Computed values

cotunnite-type CaH2 in Pnma, No. 62, scandium substitutional on calcium, 1 in 8 / PBE (remark: doubtful) / net spin magnetisation per cell 0.249 Bohr magnetons / largest single-site spin moment (m_max) 0.061 Bohr magnetons
SnPtSe4 in P2/m, No. 10, two-dimensional (2D) nanosheet, 2 layers / PBE+D3(BJ) / cleaving energy 0.51 J m-2
CsYCdTe3 in Cmcm, No. 63 / PET-OMat-S+D3(BJ) (machine-learned potential) / formation energy per atom -1.08 eV per atom
Ta3Ge4Si2 in C2, (001) surface, 6.7 Å film / optB88-vdW / vacuum work function 4.48 eV
HfVSi (100) surface in P4/nmm, No. 129, 7.2 Å film / r2SCAN / vacuum work function 4.17 eV
Be2Br3Cl in Cm, No. 8 / r²SCAN+rVV10 (remark: doubtful: it includes the strain energy of another functional's geometry) / ΔE_mix vs. Ibam BeBr2 and Ibam BeCl2 2.752 meV per atom
InGa4As5 in I-4, No. 82 / PBEsol / computed energy gap 0.23 eV; vs measured: Ga0.8In0.2As (alloy, F-43m): band gap = 1.13 eV (film, 300 K, direct, epitaxial single crystal on (100) GaAs, n = 1e17 to 1e18 cm-3, electroreflectance)
TiNbN2 (001) surface in I4_1/amd, No. 141, 8.6 Å film / optB88-vdW / vacuum work function 3.28 eV
Zn2GaAl3O8 in P1, No. 1, neutral aluminum on the zinc site (site 1 of 2), 28-atom cell / PBEsol / average outward relaxation of the first-neighbor shell around the defect -0.151 angstrom / maximum change in position of a host atom 0.177 angstrom
RbAu4In2 in I4/mcm, (101) surface, 6.0 Å film / PET-OMat-S (machine-learned potential) / γ_surf 0.40 J m-2
InGa2Sb3 (100) surface in I-4m2, No. 119, 8.9 Å film / PBEsol / electron affinity 4.05 eV
hexagonal La2O3 (0001) surface, 12.4 Å film / PBE+D4 / electron affinity 1.53 eV; vs measured: La2O3 (P-3m1): electron affinity = 1.9 eV
In3PAsSb in P3m1, No. 156 / PBE (remark: doubtful: it includes the strain energy of another functional's geometry) / formation energy per atom -0.15 eV per atom
LiInTe2 in P3m1, (11-20) surface, 9.0 Å film / PBEsol / computed Eg^dir 1.084 eV; vs measured: bulk LiInTe2 (tetragonal, I-42d): band gap = 1.5 eV (direct)
Rh3Ni2 in C2/m / MACE-MPA-0 (machine-learned potential) / polycrystalline shear modulus in the Voigt-Reuss-Hill approximation 107.0 GPa / VRH-averaged elastic modulus E 279.2 GPa
AgAlSSe in Cc, No. 9 / PET-MAD-S 1.6 (machine-learned potential) / average volume per atom 22.8 Å³/atom
GaSb, (10-10)-cut slab, about 11 Å thick, with As for the outermost Sb / HSE06@PBE / computed Eg^dir 1.105 eV
Ir, (111)-cut slab, about 11 Å thick, with Pd for the outermost Ir / RPBE / mean density of states in a window of roughly ±0.2 eV centred on EF 1.079 states/eV per atom
LiGaSe2 (11-20) surface in R3m, No. 160, 4.1 Å film / LDA / E_vac − E_VBM 6.48 eV
MoPt, (100)-cut slab, about 11 Å thick ({0001} on the underlying hexagonal axes) / PBE / mean density of states in a window of roughly ±0.2 eV centred on EF 0.953 states/eV per atom
Na4CaCS in P-6m2, No. 187, neutral carbon on the sulfur site, 28-atom cell, from the pure elements / PET-MAD-S 1.6 (machine-learned potential) / defect formation energy 8.38 eV
GaBSb2 in P-4m2, No. 115, neutral antimony self-interstitial, 32-atom cell / r2SCAN / maximum change in position of a host atom 1.464 angstrom
PtVSi in P63/mmc, (10-10) surface, 10.9 Å film / PBEsol / γ_surf 1.90 J m-2
IrAl3 (11-20) surface in R-3m, No. 166, 5.8 Å film / r2SCAN / γ_surf 1.60 J m-2